Simulation summary

According to r2SCAN, Zn2Si2SbAs3 (C2) has a powder d of 98.8 pm/V, a largest d with pump and harmonic polarised alike of 140 pm/V and a Miller ratio of 0.073 pm/V.
At the r²SCAN + spin-orbit coupling level, electrons in CdBe4Te5 (I-4m2) shows a Seebeck coefficient at 900 K (doping 1e+18 per cm³) of -678 μV/K, a Seebeck coefficient at 900 K (doping 1e+19 per cm³) of -480 μV/K, a Seebeck coefficient at 900 K (doping 1e+20 per cm³) of -289 μV/K and a Seebeck coefficient at 900 K (doping 1e+21 per cm³) of -120 μV/K.
According to r²SCAN+U, monoclinic Ca₂CoNbO₆ (P2₁/c, No. 14) has a vibrational free energy (50 K) of 68 meV/atom, a vibrational free energy (100 K) of 67 meV/atom, a vibrational free energy (200 K) of 60 meV/atom, a vibrational free energy (298 K) of 45 meV/atom, a vibrational free energy (600 K) of -35 meV/atom and a vibrational free energy (1000 K) of -197 meV/atom.
At the r²SCAN + spin-orbit coupling level, monoclinic N₂SeTe₂Y₄ (C2/m, No. 12) (remark: The undoped crystal's own electrons and holes change the coefficient by 10 μV/K or more up to 10¹⁸ per cm³ at 600 K and up to 10¹⁹ at 900 K, and the second set's often at heavier doping and lower temperature too. Those values hang on the gap, and on giving electrons and holes the same relaxation time. r2SCAN usually makes a gap too narrow. HSE06 gives these bands a gap of 1.05 eV) shows a undoped conductivity over relaxation time (best conducting, 600 K) of 0.026 ×10¹⁸ per Ω m s, a undoped conductivity over relaxation time (best conducting, 900 K) of 0.45 ×10¹⁸ per Ω m s, a undoped conductivity over relaxation time (second, 600 K) of 0.0034 ×10¹⁸ per Ω m s, a undoped conductivity over relaxation time (second, 900 K) of 0.054 ×10¹⁸ per Ω m s, a undoped conductivity over relaxation time (third, 600 K) of 0.0018 ×10¹⁸ per Ω m s and a undoped conductivity over relaxation time (third, 900 K) of 0.030 ×10¹⁸ per Ω m s.
At the r²SCAN+U and HSE06 level, MnZrO4 (P2/c) shows a strongest infrared line of 492 cm-1, a strongest infrared line's intensity of 1609 km/mol, a total infrared intensity of 7719 km/mol and a highest polar longitudinal frequency of 780 cm-1.
At the r2SCAN level, tetragonal GeO₆SbSc (P4₂nm, No. 102) shows a rms displacement at 298 K (O, c) of 0.062 Å and a rms displacement at 298 K (O, perpendicular to c) of 0.074 Å.
According to HSE06 + spin-orbit coupling, holes in triclinic Li₂Mo₂O₁₀U (P1̄, No. 2) (remark: The holes are so heavy that they may hop rather than move in bands, which the calculation assumes) has a Seebeck coefficient at 600 K (doping 1e+18 per cm³) of 798 μV/K, a Seebeck coefficient at 600 K (doping 1e+19 per cm³) of 599 μV/K, a Seebeck coefficient at 600 K (doping 1e+20 per cm³) of 400 μV/K and a Seebeck coefficient at 600 K (doping 1e+21 per cm³) of 194 μV/K.
According to r2SCAN, orthorhombic H₆IrLi₃ (Pnma, No. 62) has an energy above hull of 0.0 meV/atom, a cohesive energy of 3.12 eV/atom, a density of 4.26 g/cm³ and a formation energy with spin-orbit coupling of -0.529 eV/atom.
At the r2SCAN level, orthorhombic NO₃Sr₂Ta (Cmcm, No. 63) shows an energy above hull of 0.0 meV/atom, a cohesive energy of 6.35 eV/atom, a density of 6.72 g/cm³ and a formation energy with spin-orbit coupling of -2.792 eV/atom.
At the r²SCAN + spin-orbit coupling level, CB electrons in orthorhombic PtSbSi (Pbca, No. 61) (remark: The undoped crystal's own electrons and holes change the coefficient by 10 μV/K or more up to 10¹⁸ per cm³ at 300 K, up to 10²⁰ at 600 K and up to 10²⁰ at 900 K, and the second set's often at heavier doping and lower temperature too. Those values, of which some even have their sign reversed, hang on the gap, and on giving electrons and holes the same relaxation time. HSE06 gives these bands a gap of 0.40 eV) shows a Seebeck coefficient at 300 K (doping 1e+18 per cm³) of -275 μV/K, a Seebeck coefficient at 300 K (doping 1e+19 per cm³) of -296 μV/K, a Seebeck coefficient at 300 K (doping 1e+20 per cm³) of -114 μV/K and a Seebeck coefficient at 300 K (doping 1e+21 per cm³) of -54 μV/K.
According to HSE06 + spin-orbit coupling, holes in orthorhombic Cu₂KNbS₄ (Ama2, No. 40) has a Seebeck coefficient at 900 K (doping 1e+18 per cm³) of 769 μV/K, a Seebeck coefficient at 900 K (doping 1e+19 per cm³) of 570 μV/K, a Seebeck coefficient at 900 K (doping 1e+20 per cm³) of 373 μV/K and a Seebeck coefficient at 900 K (doping 1e+21 per cm³) of 181 μV/K.
At the r2SCAN level, hauerite (MnS₂) (T/K = 600) shows a cubic forces at classical thermal displacements percent of harmonic of 30, a four phonon percent of heat carrying phonons scattering of 10 and a tunnelling percent of conductivity of 13.
According to r2SCAN, Zn3Al2SeS5 (R3) (at 300 K) has a lattice thermal conductivity (a) of 9.9 W/(m K), a lattice thermal conductivity (b) of 9.9 W/(m K) and a lattice thermal conductivity (c) of 9.2 W/(m K).
According to r2SCAN, tetragonal AlCoCuSe₄ (P4₁22, No. 91) has a highest phonon frequency of 329 cm-1, a mean phonon frequency of 179 cm-1, a Debye temperature of the mean phonon frequency of 344 K, a widest phonon gap of 16 cm-1, a zero point energy of 33.3 meV/atom and an isochoric specific heat at 298 K of 0.350 J/(g K).
According to r2SCAN, Nb5Si3 (I4/mcm) has a mean phonon frequency (Nb) of 192 cm-1 and a mean phonon frequency (Si) of 355 cm-1.
According to r2SCAN, orthorhombic Ca₃Ga₄O₉ (Cmm2, No. 35) (T/K = 600) has a lattice thermal conductivity (a) of 1.5 W/(m K), a lattice thermal conductivity (b) of 1.5 W/(m K) and a lattice thermal conductivity (c) of 1.4 W/(m K).